1. W2Ba3O9 in R-3c, no. 167: TASK theoretical widest gap near the Fermi level 4.539 eV, theoretical gap between filled and empty levels 4.539 eV
2. Cu2LuSi2(100) slab in I4/mmm, no. 139, 7.7 Å film: r2SCAN+SOC surface energy 1.8 J/m²